## Ti4CO5 [C2/m], (100) surface, 18.3 Å film
DFT-r2SCAN results
average DOS within approximately ±0.2 eV of the Fermi level: 0.335 states/eV per atom

## IrCuZnGa [I-4m2], (100) face, 5.7 Å film
DFT-HSE06 results
remark: doubtful
average DOS within approximately ±0.2 eV of the Fermi level: 0.277 states/eV per atom

## Ni$_{5}$Zn$_{2}$As [I4/mmm], (100) face, 3.6 Å film
DFT-PBEsol results
average DOS within approximately ±0.2 eV of the Fermi level: 1.087 states/eV per atom

## Ca4Mg [P-421c]
HISS results
average DOS within approximately ±0.2 eV of the Fermi level: 0.797 states/eV per atom

## BaIrRhP$_{2}$ [I-4m2], (100) face, 7.8 Å film
DFT-r2SCAN results
average DOS within approximately ±0.2 eV of the Fermi level: 0.291 states/eV per atom

## (10-10) rhombohedral MgLaAu4Zn2 surface [R-3m, no. 166], film thickness 3.9 Å
r2SCAN+SOC results
average DOS within approximately ±0.2 eV of the Fermi level: 0.459 states/eV per atom

## Ti$_{4}$IrCu [P4/mmm]
r2SCAN+SOC results
average DOS within approximately ±0.2 eV of the Fermi level: 0.505 states/eV per atom

## Ni$_{3}$Au$_{2}$CuSn$_{6}$ [P-3m1], (10-10) face, 7.0 Å film
DFT-PBEsol results
average DOS within approximately ±0.2 eV of the Fermi level: 0.559 states/eV per atom